Simulation summary

Crystal & Symmetry & Method & Remark & Magnetic moment [μB per atom] \\
\hline
LiCuO2 & C2/m & r2SCAN+U & - & 0.0 \\
SrLa$_{2}$CoO$_{6}$ & P-1 & r2SCAN+U & - & 0.0 \\
CuPt$_{2}$ScO$_{6}$ & Cm & r2SCAN & - & 0.0 \\
Ba$_{3}$BiP & Pnma & r2SCAN+rVV10 & - & 0.0 \\
SrSnGeO$_{5}$ & Pbam & r2SCAN & - & 0.0 \\
NiIrCl5 & Fddd & r2SCAN+U+rVV10 & the magnetic order is undecided & 0.3 \\
SnOS & R-3m & r2SCAN+rVV10 & - & 0.0 \\
Fe$_{2}$P$_{3}$O$_{10}$Cl & Pmn2$_{1}$ & r2SCAN & - & 0.0 \\
Fe3CrO6 & Cm & HSE06 & the magnetic order is undecided & 0.0 \\
PdScAlTe5 & P3m1 & r2SCAN+rVV10 & - & 0.0 \\
Ti$_{3}$Nb$_{2}$Mn$_{6}$Al & P-3m1 & PBEsol & - & 0.0 \\
Mn$_{2}$CoPd$_{2}$ & I4/mmm & r2SCAN & the magnetic order is undecided & 0.0 \\
orthorhombic CrVO$_{4}$ & - & r2SCAN+U & - & 0.0 \\
MgCd$_{2}$As$_{2}$ & P4$_{2}$/nmc & r2SCAN+rVV10 & - & 0.0 \\
K$_{2}$Si$_{2}$O$_{5}$·10H$_{2}$O & C2 & r2SCAN+rVV10 & - & 0.0 \\
GeRu2O7 & C2221 & r2SCAN+rVV10 & - & 0.0 \\